Relaxed structures from a DFT study of Mn on Ge's site at the 30° Shockley partial in Ge (Fd-3m)

They can include metastable forms and reference structures, such as a clean host or a free molecule. Learned potentials proposed many of the starting structures, and made any amorphous part.

The defect in the dipole's cell (Ge575Mn, net moment 3 μB), relaxed in r2SCAN:
576
Lattice="21.4749 -19.7064 0.976 20.3655 19.7064 -0.8394 0 0 16.0607" pbc="T T T"
Ge 12.513 9.426 -0.335
Ge 28.781 10.234 -0.275
Ge 17.225 6.147 -0.158
Ge 26.51 6.95 -0.172
Ge 26.479 9.401 -0.191
Ge 14.852 10.243 -0.212
Ge 14.877 12.715 -0.189
Ge 17.278 3.688 -0.087
Ge 24.2 6.135 -0.123
Ge 19.548 6.959 -0.127
Ge 19.527 9.417 -0.145
Ge 21.847 10.231 -0.14
Ge 21.853 12.69 -0.113
Ge 17.219 13.52 -0.123
Ge 24.169 13.509 -0.142
Ge 24.205 15.966 -0.076
Ge 21.958 2.86 -0.033
Ge 24.27 3.683 -0.049
Ge 17.277 15.981 -0.046
Ge 19.619 16.808 -0.023
Ge 19.744 -0.415 0.091
Ge 15.197 0.404 0.074
Ge 22.044 0.404 0.071
Ge 12.933 -0.431 0.153
Ge 12.969 -2.903 0.284
Ge 26.892 -2.858 0.274
Ge 29.328 -6.944 0.428
Ge 10.748 -6.306 0.454
Ge 31.66 -6.08 0.532
Ge 10.74 -3.899 0.455
Ge 31.661 -3.58 0.472
Ge 8.415 -7.037 0.586
Ge 6.141 -2.9 0.701
Ge 34.022 -2.792 0.877
Ge 6.202 -0.414 0.876
Ge 3.946 0.425 0.974
Ge 41.29 -0.425 1.109
Ge 39.005 0.42 1.169
Ge 4.233 2.884 1.199
Ge 6.602 3.686 1.279
Ge 34.218 -0.322 1.352
Ge 34.666 3.771 1.404
Ge 6.65 6.154 1.367
Ge 34.616 6.21 1.514
Ge 32.355 3.172 1.601
Ge 8.998 6.942 1.58
Ge 11.346 10.275 1.643
Ge 13.712 6.138 1.749
Ge 29.997 6.966 1.688
Ge 29.959 9.417 1.7
Ge 9.598 -0.657 1.792
Ge 11.434 2.809 1.753
Ge 13.754 3.671 1.835
Ge 27.693 6.138 1.822
Ge 16.04 6.962 1.832
Ge 16.028 9.428 1.809
Ge 25.318 10.22 1.823
Ge 25.315 12.67 1.845
Ge 18.459 2.862 1.944
Ge 27.791 3.685 1.943
Ge 20.716 6.136 1.89
Ge 23.031 6.951 1.881
Ge 23.005 9.405 1.863
Ge 18.358 10.239 1.858
Ge 18.374 12.701 1.888
Ge 20.701 13.517 1.904
Ge 30.09 -0.345 2.049
Ge 25.553 0.406 2.031
Ge 25.465 2.864 1.962
Ge 20.773 3.679 1.953
Ge 20.751 15.976 1.977
Ge 23.075 16.804 1.955
Ge 16.285 -0.42 2.136
Ge 23.25 -0.415 2.068
Ge 11.747 0.381 2.132
Ge 18.584 0.407 2.096
Ge 18.762 -16.813 2.182
Ge 21.087 -15.985 2.165
Ge 21.143 -13.526 2.239
Ge 21.068 -3.688 2.21
Ge 16.42 -2.877 2.224
Ge 23.381 -2.871 2.218
Ge 16.548 -12.676 2.285
Ge 23.469 -12.708 2.259
Ge 16.535 -10.229 2.32
Ge 23.485 -10.245 2.293
Ge 18.845 -9.414 2.285
Ge 25.814 -9.429 2.343
Ge 18.815 -6.961 2.275
Ge 25.803 -6.963 2.325
Ge 14.173 -6.168 2.341
Ge 21.128 -6.144 2.267
Ge 14.128 -3.714 2.289
Ge 28.093 -3.664 2.327
Ge 11.9 -9.466 2.445
Ge 28.132 -6.134 2.407
Ge 9.581 -3.015 2.43
Ge 30.414 -2.784 2.409
Ge 32.197 0.803 2.364
Ge 30.493 -10.276 2.512
Ge 11.883 -7.026 2.473
Ge 32.839 -6.943 2.573
Ge 7.257 -6.227 2.61
Ge 7.278 -3.786 2.653
Ge 35.184 -6.145 2.779
Ge 7.577 0.372 2.8
Ge 35.226 -3.67 2.863
Ge 37.601 -2.89 2.944
Ge 2.829 -0.429 2.975
Ge 0.545 0.416 3.034
Ge 37.877 -0.431 3.166
Ge 35.619 0.416 3.269
Ge 7.802 2.821 3.269
Ge 35.681 2.896 3.428
Ge 33.435 6.989 3.537
Mn 31.135 3.652 3.613
Ge 10.177 6.082 3.624
Ge 10.172 3.584 3.686
Ge 31.159 6.098 3.652
Ge 12.511 6.941 3.728
Ge 12.514 9.427 3.681
Ge 28.796 10.218 3.727
Ge 26.517 6.954 3.83
Ge 26.483 9.405 3.817
Ge 14.849 10.25 3.802
Ge 14.868 12.725 3.826
Ge 14.949 2.854 3.887
Ge 17.271 3.68 3.929
Ge 24.261 3.678 3.949
Ge 17.218 6.141 3.858
Ge 24.206 6.135 3.886
Ge 19.542 6.955 3.887
Ge 19.525 9.415 3.868
Ge 21.847 10.232 3.872
Ge 21.86 12.692 3.898
Ge 17.211 13.523 3.898
Ge 24.179 13.51 3.869
Ge 24.225 15.969 3.932
Ge 28.849 0.386 4.03
Ge 28.882 2.844 4.024
Ge 21.954 2.859 3.968
Ge 17.262 15.985 3.978
Ge 19.602 16.809 3.998
Ge 19.791 -0.415 4.093
Ge 26.598 -0.449 4.096
Ge 15.072 0.4 4.123
Ge 22.09 0.404 4.074
Ge 22.22 -16.818 4.164
Ge 17.625 -15.975 4.217
Ge 24.561 -15.988 4.19
Ge 17.591 -3.698 4.232
Ge 19.894 -2.872 4.207
Ge 12.765 -0.458 4.231
Ge 17.674 -13.519 4.281
Ge 24.622 -13.526 4.27
Ge 19.989 -12.702 4.257
Ge 26.962 -12.715 4.339
Ge 19.994 -10.245 4.291
Ge 15.368 -9.431 4.339
Ge 22.313 -9.431 4.297
Ge 15.344 -6.979 4.335
Ge 22.288 -6.974 4.285
Ge 17.649 -6.153 4.285
Ge 24.609 -6.165 4.316
Ge 24.548 -3.71 4.251
Ge 12.97 -2.907 4.306
Ge 26.861 -2.886 4.297
Ge 13.068 -10.28 4.415
Ge 26.987 -10.244 4.366
Ge 29.333 -6.944 4.442
Ge 29.326 -9.429 4.49
Ge 10.701 -6.181 4.478
Ge 31.67 -6.088 4.541
Ge 10.683 -3.717 4.487
Ge 31.682 -3.593 4.478
Ge 8.411 -7.037 4.597
Ge 6.185 -2.931 4.705
Ge 6.4 -0.463 4.821
Ge 34.061 -2.831 4.872
Ge 4.098 0.405 4.937
Ge 32.266 0.712 4.952
Ge 34.409 -0.386 5.246
Ge 41.22 -0.425 5.165
Ge 38.933 0.419 5.236
Ge 4.257 2.875 5.201
Ge 6.618 3.678 5.274
Ge 34.524 3.792 5.437
Ge 6.66 6.149 5.371
Ge 34.593 6.223 5.531
Ge 9.004 6.94 5.59
Ge 32.205 3.043 5.695
Ge 29.988 6.935 5.678
Ge 29.955 9.393 5.71
Ge 11.346 10.276 5.659
Ge 11.405 2.791 5.783
Ge 13.702 6.126 5.769
Ge 27.671 6.138 5.835
Ge 16.033 6.954 5.847
Ge 16.026 9.422 5.82
Ge 25.316 10.216 5.834
Ge 30.241 -0.366 5.934
Ge 13.738 3.653 5.854
Ge 27.648 3.686 5.93
Ge 20.717 6.136 5.901
Ge 23.031 6.95 5.889
Ge 23.003 9.405 5.875
Ge 18.358 10.233 5.871
Ge 18.378 12.695 5.897
Ge 25.309 12.666 5.864
Ge 20.706 13.515 5.913
Ge 18.463 2.863 5.955
Ge 25.37 2.854 5.99
Ge 20.775 3.68 5.964
Ge 20.759 15.975 5.982
Ge 23.086 16.805 5.96
Ge 16.321 -0.424 6.101
Ge 23.21 -0.427 6.122
Ge 18.611 0.408 6.078
Ge 25.497 0.4 6.101
Ge 18.75 -16.813 6.204
Ge 21.077 -15.983 6.186
Ge 21.059 -3.696 6.23
Ge 16.423 -2.881 6.231
Ge 23.369 -2.88 6.238
Ge 21.136 -13.524 6.259
Ge 16.535 -12.682 6.305
Ge 23.463 -12.703 6.278
Ge 16.527 -10.234 6.339
Ge 23.482 -10.241 6.309
Ge 18.838 -9.42 6.304
Ge 18.809 -6.966 6.297
Ge 25.805 -6.961 6.34
Ge 14.176 -6.177 6.348
Ge 21.121 -6.151 6.286
Ge 14.132 -3.721 6.309
Ge 28.101 -3.662 6.34
Ge 11.573 0.355 6.255
Ge 11.896 -9.485 6.429
Ge 25.814 -9.427 6.361
Ge 11.885 -7.043 6.434
Ge 28.138 -6.134 6.42
Ge 30.437 -2.798 6.407
Ge 30.495 -10.278 6.526
Ge 32.835 -6.943 6.593
Ge 7.249 -6.233 6.626
Ge 9.548 -3.004 6.577
Ge 7.255 -3.795 6.699
Ge 35.179 -6.146 6.804
Ge 35.218 -3.672 6.897
Ge 2.897 -0.426 6.93
Ge 7.392 0.41 6.923
Ge 37.581 -2.88 6.971
Ge 0.61 0.416 7.001
Ge 37.73 -0.409 7.228
Ge 9.528 -0.652 7.253
Ge 35.424 0.457 7.345
Ge 7.768 2.844 7.301
Ge 35.622 2.923 7.436
Ge 10.169 6.086 7.643
Ge 33.427 7.007 7.568
Ge 10.156 3.591 7.707
Ge 31.128 6.169 7.699
Ge 12.507 6.941 7.744
Ge 12.514 9.426 7.695
Ge 28.781 10.222 7.726
Ge 31.125 3.714 7.769
Ge 26.499 6.954 7.843
Ge 26.475 9.403 7.832
Ge 14.853 10.242 7.815
Ge 14.878 12.713 7.837
Ge 14.964 2.854 7.899
Ge 28.842 2.891 7.92
Ge 17.279 3.688 7.942
Ge 17.224 6.148 7.871
Ge 24.19 6.135 7.902
Ge 19.547 6.959 7.901
Ge 19.526 9.417 7.884
Ge 21.847 10.232 7.887
Ge 21.852 12.69 7.915
Ge 17.219 13.519 7.905
Ge 24.169 13.508 7.885
Ge 29.06 0.444 7.966
Ge 21.924 2.857 7.997
Ge 24.219 3.682 7.982
Ge 17.278 15.981 7.981
Ge 24.204 15.966 7.951
Ge 19.619 16.808 8.006
Ge 19.738 -0.42 8.124
Ge 26.754 -0.414 8.076
Ge 15.197 0.404 8.105
Ge 22.035 0.401 8.106
Ge 22.235 -16.818 8.169
Ge 17.595 -15.978 8.222
Ge 24.574 -15.991 8.192
Ge 19.884 -2.874 8.225
Ge 12.933 -0.433 8.182
Ge 17.662 -13.522 8.3
Ge 24.629 -13.529 8.278
Ge 19.982 -12.704 8.275
Ge 26.969 -12.724 8.349
Ge 19.994 -10.245 8.307
Ge 22.314 -9.427 8.314
Ge 22.297 -6.968 8.3
Ge 17.637 -6.152 8.303
Ge 24.619 -6.151 8.33
Ge 17.582 -3.696 8.25
Ge 24.563 -3.692 8.264
Ge 12.968 -2.905 8.313
Ge 26.885 -2.866 8.307
Ge 13.05 -10.253 8.439
Ge 26.989 -10.252 8.379
Ge 15.359 -9.431 8.359
Ge 15.332 -6.981 8.355
Ge 29.325 -9.433 8.504
Ge 29.328 -6.948 8.46
Ge 10.748 -6.311 8.481
Ge 10.74 -3.903 8.483
Ge 31.665 -3.591 8.502
Ge 8.415 -7.046 8.599
Ge 31.662 -6.088 8.561
Ge 6.141 -2.901 8.727
Ge 34.037 -2.829 8.908
Ge 6.203 -0.414 8.904
Ge 3.946 0.425 9.002
Ge 41.289 -0.425 9.134
Ge 39.004 0.418 9.192
Ge 4.237 2.883 9.225
Ge 6.606 3.685 9.307
Ge 34.258 -0.381 9.373
Ge 6.651 6.153 9.396
Ge 34.559 3.772 9.505
Ge 34.583 6.21 9.556
Ge 8.999 6.94 9.61
Ge 29.953 7.02 9.7
Ge 29.941 9.453 9.722
Ge 11.347 10.272 9.673
Ge 9.599 -0.658 9.82
Ge 11.436 2.809 9.784
Ge 32.262 2.993 9.777
Ge 13.713 6.139 9.78
Ge 27.665 6.154 9.846
Ge 16.028 9.429 9.84
Ge 25.317 10.222 9.85
Ge 13.756 3.672 9.866
Ge 27.697 3.701 9.931
Ge 20.713 6.137 9.92
Ge 16.041 6.963 9.863
Ge 23.028 6.953 9.909
Ge 23.004 9.407 9.892
Ge 18.359 10.238 9.888
Ge 18.374 12.7 9.917
Ge 25.315 12.671 9.873
Ge 20.702 13.516 9.933
Ge 18.451 2.863 9.979
Ge 25.406 2.865 9.983
Ge 20.761 3.681 9.991
Ge 20.752 15.975 10.006
Ge 23.076 16.802 9.985
Ge 23.247 -0.419 10.101
Ge 30.082 -0.394 10.059
Ge 18.581 0.408 10.129
Ge 25.546 0.409 10.064
Ge 18.755 -16.815 10.2
Ge 21.082 -15.986 10.186
Ge 21.066 -3.691 10.242
Ge 23.378 -2.873 10.249
Ge 16.283 -0.42 10.167
Ge 11.747 0.381 10.162
Ge 21.141 -13.528 10.269
Ge 16.526 -12.687 10.325
Ge 23.468 -12.71 10.288
Ge 23.482 -10.248 10.323
Ge 18.837 -9.42 10.317
Ge 18.812 -6.966 10.307
Ge 21.125 -6.147 10.298
Ge 14.127 -3.713 10.32
Ge 16.419 -2.877 10.256
Ge 16.525 -10.237 10.354
Ge 25.811 -9.434 10.374
Ge 25.798 -6.97 10.355
Ge 14.172 -6.167 10.372
Ge 28.126 -6.147 10.439
Ge 28.082 -3.681 10.357
Ge 30.402 -2.82 10.436
Ge 32.236 0.634 10.392
Ge 30.494 -10.279 10.542
Ge 11.895 -9.462 10.477
Ge 11.881 -7.024 10.504
Ge 9.582 -3.016 10.458
Ge 32.842 -6.947 10.605
Ge 7.258 -6.23 10.629
Ge 7.278 -3.789 10.676
Ge 35.19 -6.16 10.812
Ge 7.577 0.37 10.829
Ge 35.238 -3.693 10.896
Ge 37.607 -2.894 10.975
Ge 2.83 -0.431 11.003
Ge 0.546 0.414 11.062
Ge 37.892 -0.436 11.196
Ge 35.637 0.403 11.294
Ge 7.801 2.82 11.299
Ge 35.708 2.888 11.45
Ge 33.432 7.014 11.585
Ge 10.172 3.583 11.716
Ge 31.096 3.894 11.718
Ge 10.177 6.081 11.655
Ge 31.094 6.298 11.713
Ge 12.514 9.427 11.713
Ge 12.511 6.941 11.759
Ge 26.478 9.417 11.849
Ge 14.851 10.247 11.836
Ge 28.785 10.243 11.759
Ge 14.949 2.855 11.921
Ge 28.871 2.894 11.927
Ge 17.219 6.143 11.89
Ge 24.199 6.139 11.917
Ge 19.544 6.957 11.92
Ge 26.505 6.966 11.862
Ge 19.526 9.416 11.899
Ge 21.848 10.232 11.904
Ge 14.87 12.721 11.864
Ge 21.861 12.691 11.929
Ge 17.213 13.52 11.929
Ge 24.181 13.508 11.9
Ge 28.906 0.422 12.044
Ge 21.949 2.862 12.006
Ge 17.271 3.682 11.965
Ge 24.251 3.684 11.987
Ge 17.266 15.981 12.01
Ge 24.226 15.968 11.962
Ge 19.606 16.806 12.029
Ge 19.792 -0.413 12.125
Ge 26.64 -0.412 12.123
Ge 22.091 0.407 12.106
Ge 22.226 -16.82 12.182
Ge 17.643 -15.977 12.237
Ge 24.565 -15.989 12.214
Ge 19.895 -2.869 12.238
Ge 15.071 0.402 12.154
Ge 17.676 -13.521 12.31
Ge 24.624 -13.528 12.299
Ge 19.991 -12.701 12.286
Ge 19.996 -10.242 12.32
Ge 22.316 -9.426 12.327
Ge 22.293 -6.967 12.315
Ge 24.615 -6.154 12.346
Ge 17.651 -6.149 12.315
Ge 17.593 -3.695 12.263
Ge 24.559 -3.695 12.281
Ge 12.97 -2.903 12.336
Ge 26.874 -2.861 12.323
Ge 12.764 -0.456 12.261
Ge 26.963 -12.716 12.369
Ge 26.988 -10.245 12.396
Ge 15.368 -9.421 12.372
Ge 15.346 -6.972 12.367
Ge 13.069 -10.262 12.453
Ge 29.326 -9.431 12.52
Ge 29.334 -6.947 12.473
Ge 10.7 -6.175 12.509
Ge 10.682 -3.713 12.518
Ge 31.684 -3.596 12.509
Ge 8.405 -7.02 12.627
Ge 31.672 -6.091 12.571
Ge 6.187 -2.936 12.734
Ge 34.075 -2.85 12.902
Ge 6.4 -0.466 12.851
Ge 4.097 0.402 12.967
Ge 32.312 0.633 12.953
Ge 41.227 -0.428 13.197
Ge 4.254 2.873 13.23
Ge 34.453 -0.418 13.28
Ge 38.942 0.415 13.268
Ge 6.616 3.677 13.304
Ge 6.659 6.148 13.401
Ge 34.599 3.783 13.473
Ge 32.308 2.991 13.588
Ge 34.599 6.218 13.563
Ge 9.004 6.94 13.62
Ge 11.345 10.277 13.69
Ge 11.402 2.792 13.815
Ge 13.701 6.126 13.8
Ge 29.953 7.031 13.754
Ge 29.943 9.462 13.759
Ge 13.735 3.654 13.887
Ge 27.715 3.706 13.937
Ge 20.719 6.138 13.935
Ge 27.667 6.159 13.866
Ge 16.033 6.954 13.88
Ge 23.034 6.951 13.926
Ge 16.026 9.422 13.854
Ge 23.004 9.405 13.909
Ge 18.359 10.233 13.903
Ge 25.317 10.217 13.872
Ge 18.379 12.695 13.93
Ge 25.309 12.667 13.898
Ge 20.707 13.514 13.946
Ge 30.267 -0.361 13.97
Ge 18.468 2.865 13.992
Ge 25.421 2.87 14.003
Ge 20.782 3.682 14.004
Ge 20.761 15.973 14.015
Ge 23.087 16.804 13.992
Ge 16.323 -0.42 14.131
Ge 23.226 -0.417 14.148
Ge 18.613 0.41 14.109
Ge 25.516 0.414 14.127
Ge 18.783 -16.819 14.216
Ge 21.099 -15.984 14.205
Ge 21.143 -13.524 14.285
Ge 16.539 -12.681 14.332
Ge 23.467 -12.701 14.306
Ge 23.485 -10.239 14.338
Ge 18.841 -9.416 14.333
Ge 18.813 -6.962 14.326
Ge 21.125 -6.145 14.316
Ge 14.134 -3.713 14.34
Ge 21.066 -3.689 14.259
Ge 16.425 -2.876 14.261
Ge 23.377 -2.871 14.267
Ge 11.572 0.355 14.286
Ge 16.531 -10.232 14.368
Ge 25.815 -9.424 14.39
Ge 25.807 -6.958 14.369
Ge 14.179 -6.167 14.379
Ge 28.139 -6.131 14.448
Ge 28.102 -3.659 14.366
Ge 30.435 -2.797 14.434
Ge 11.899 -9.464 14.466
Ge 11.888 -7.028 14.467
Ge 30.494 -10.279 14.557
Ge 32.835 -6.941 14.627
Ge 9.548 -3.003 14.609
Ge 7.25 -6.232 14.665
Ge 7.254 -3.794 14.734
Ge 35.178 -6.145 14.843
Ge 35.217 -3.67 14.937
Ge 37.584 -2.884 15.002
Ge 2.897 -0.427 14.962
Ge 0.611 0.415 15.034
Ge 7.39 0.409 14.954
Ge 9.527 -0.651 15.286
Ge 37.744 -0.416 15.266
Ge 7.763 2.843 15.333
Ge 35.443 0.453 15.383
Ge 35.722 2.912 15.431
Ge 31.178 3.713 15.645
Ge 33.44 7.009 15.596
Ge 10.152 3.591 15.738
Ge 10.167 6.086 15.674
Ge 31.14 6.171 15.7
Ge 12.505 6.941 15.775
Ge 14.964 2.854 15.93
Ge 28.897 2.902 15.939
Ge 29.078 0.455 15.997
Ge 26.77 -0.406 16.102
Ge 22.236 -16.819 16.202
Ge 17.661 -15.978 16.238
Ge 24.574 -15.991 16.224
Ge 17.678 -13.52 16.322
Ge 24.629 -13.529 16.308
Ge 19.993 -12.699 16.301
Ge 20.001 -10.241 16.335
Ge 22.32 -9.422 16.343
Ge 22.301 -6.963 16.329
Ge 17.641 -6.148 16.332
Ge 17.586 -3.692 16.279
Ge 24.57 -3.685 16.293
Ge 19.888 -2.87 16.254
Ge 26.969 -12.723 16.379
Ge 26.989 -10.25 16.409
Ge 15.364 -9.427 16.386
Ge 15.335 -6.976 16.383
Ge 24.624 -6.146 16.36
Ge 13.056 -10.25 16.467
Ge 29.325 -9.43 16.534
